Calculated properties

Calculations on BiSr$_2$I (R$\bar{3}$m) with DFT-r2SCAN yield a harmonic mean of the directional hole effective masses of 0.457 m₀, a polycrystalline shear modulus in the Voigt-Reuss-Hill approximation of 13.54 GPa, a Young's modulus E in the Hill approximation of 33.83 GPa, a C11 of 45.42 GPa and a C12 of 14.56 GPa.
With DFT-HSE06, we obtain for CsYbO2 (R-3m) a volume per atom of 17.6 Å³ per atom.
Calculations on Sn3F8 (P21/c) with rVV10 yield a compression modulus of 30 GPa.
Calculations on Cu$_2$AlRh (Pmm2) with DFT-PBEsol yield a Debye temperature derived from elastic moduli of 426.4 K.
With PET-OMat-S (machine-learned potential), we obtain for SC16 gallium arsenide a hardness (Vickers, empirical estimate) of 5.467 GPa, a longitudinal sound velocity v$_l$ (polycrystalline) of 4.368 km s⁻¹, an aggregate shear-wave velocity V$_S$ of 2.572 km s⁻¹ and a Debye temperature derived from elastic moduli of 303.1 K. Measurements on GaAs (F-43m) find a microindentation hardness of 721 kgf/mm², a longitudinal speed of sound of 5.15 km/s (acoustic velocity for backward Brillouin scattering), a transverse speed of sound of 3.35 km/s (300 K) and a Debye temperature of 344 K (0 K).
With HSE12s, we obtain for CoCaGe (P4/nmm) (at 6 GPa) a computed bandgap energy of 0.00 eV.
Calculations on Al$_3$CoIr$_2$ (P4/mmm) with DFT-PBEsol yield a formation energy of -0.85 eV atom⁻¹.
Calculations on Pt$_4$NbSe$_8$Te$_2$ (P3m1) (at 1 GPa) with MS0 yield a computed bandgap energy of 0.00 eV.
Calculations on Ti$_8$AsP$_3$Sb$_4$ (I4/mmm) with DFT-PBEsol yield a frequency of the lowest Γ-point optical mode (negative values denote imaginary frequencies) of -91.68 cm-1.
With DFT-PBEsol, we obtain for Co$_2$Pt$_5$Zr (I4/mmm) a frequency of the lowest Γ-point optical mode (negative values denote imaginary frequencies) of 80.80 cm-1.
With HSE06+BSE, we obtain for NaAlW$_2$O$_8$ (sodium aluminum tungstate) (P$\bar{3}$m1) an E$_b$ (lowest direct exciton) of 2.376 eV, an energy of the first bright exciton of 4.033 eV, an absorption edge at α = 10 μm⁻¹ of 4.539 eV, a reflectivity at 589 nm of 8.930 % and a refractive index at a wavelength of 589 nm of 1.852. As measured, NaAlW2O8 (orthorhombic) has a refractive index of 1.702 (at 589 nm, greatest principal value).
Calculations on Cu$_2$O (cuprous oxide) (P4$_2$/mnm) with WC yield a density of states N(E) averaged over approximately E$_F$ ± 0.2 eV of 0.138 states/eV per atom.